Computed values

compound, space group, system, method, result, measured
Rb2MnZr3O2F12, Imm2, -, r2SCAN+U+rVV10, mean atomic volume 15 Å³/atom, -
Cu2GeO3, "Cm, #8", -, HSE06, magnetic moment per atom 0.0 μB/atom, -
CaMg2N2, "P-3m1, #164", -, r²SCAN, mean atomic volume 13 Å³/atom, -
CrLi4O6V, "C2, #5", -, r2SCAN+U, largest local moment 2.33 Bohr magnetons; magnetization 0.00 T; energy advantage of parallel spin alignment over the best alternative arrangement -3 meV per magnetic atom, -
Fe5Co3, Im-3m, -, r²SCAN, mean atomic volume 11 Å³/atom, -
Ag2AuTaTe4, P-42m, -, r2SCAN+rVV10, formation energy per atom -0.2 eV/atom, -
Na2CaTi3W3FeCo5As9, Cm, -, r²SCAN, mean atomic volume 17 Å³/atom, -
Pt3IrS8, P2/m, "temperature: 300, mass of: S, mass: 79.0", "Boltzmann equation in r2SCAN, with S's mass set to 79", "average lattice thermal conductivity at 300 K (BTE, r2SCAN) with the atomic mass of one element changed 23.80 W/m-K; largest eigenvalue of κ_lat (r2SCAN, phonon BTE, T = 300 K, one element's mass altered) 49.08 W/m-K; smallest principal component of the lattice thermal conductivity tensor at 300 K from the Boltzmann transport equation with r²SCAN and a modified mass for one element 3.17 W/m-K; ratio of maximum to minimum directional lattice thermal conductivity at 300 K from the Boltzmann transport equation with r2SCAN and an altered atomic mass for one element 15.47; mean phonon thermal conductivity of the isotopically pure crystal at 300 K from the Boltzmann transport equation in r2SCAN, with the mass of one element altered 24.20 W/m-K; mean phonon Γ/ω at 300 K (r2SCAN BTE, atomic mass of one species altered) 0.29 %", -
langasite-type Fe3NbO14Si2Sr3, -, -, r2SCAN+U, bulk elastic modulus 96 GPa, -
S6ScTa3, "R32, #155", -, HSE06, computed minimum direct band gap 1.07 eV; ρ 6.90 g/cm3; formation energy ΔE_cp relative to the most competing phases 70 meV per atom, -
As3O6Sb(010) surface, "P21, #4", -, r²SCAN, γ_surf 0.1 J m⁻², -
BeLiP, "P63mc, #186", -, r2SCAN+rVV10, ρ 2.17 g/cm3; formation energy ΔE_cp relative to the most competing phases 39 meV per atom; cohesive energy E_c 3.64 eV/atom, "BeLiP (anti-PbFCl type, P4/nmm): density 1.98 g/cm³"